Q: What does r2SCAN+U give for a neutral vacancy on the oxygen sublattice (v_O) in Ag11V4O16 (space group #1) (O-rich)?
A: The formation energy is 2.75 eV.

Task: estimate the HSE06 result for B9C3N8 (space group #166).
Answer: calculated least direct gap 2.21 eV

Q: What does r2SCAN+rVV10 give for ZrCl4 (zirconium tetrachloride) (space group #13)?
A: The bulk modulus is 13 GPa.

Q: What does r2SCAN give for BaYGe (space group #129)?
A: The formation energy is -0.68 eV/atom.

Task: estimate the r2SCAN result for the (114) surface plane of Cu24Al7Sn (space group #139).
Answer: surface energy 1.59 J/m2

Task: estimate the HSE06 result for Nd2MgZnSb2O2 (space group #115).
Answer: volume 21.4 Å³/atom

Q: What does r2SCAN+rVV10 give for LaBi22MoAs8Se24 (space group #1)?
A: The density is 7.34 g/cm³, the energy above competing phases is 95 meV/atom and the cohesive energy is 3.11 eV/atom.

Q: What does HSE06 give for SnGe2Si (space group #122)?
A: The volume is 24.7 Å³/atom.

Task: estimate the HSE06 result for Sr2La2Mg2TaSbO12 (space group #146).
Answer: net magnetic moment 0.00 μB/atom

Q: What does r2SCAN give for C15b ZrCu5?
A: The formation energy is -0.14 eV/atom.

Task: estimate the r2SCAN result for Ni3CuAl4 (space group #229).
Answer: density 6.02 g/cm³, energy above competing phases 13 meV/atom, cohesive energy 4.60 eV/atom and states at Fermi level 0.31 per eV per atom

Task: estimate the HSE06 result for K3Ba70(BO3)24P23 (space group #147).
Answer: calculated band gap 1.75 eV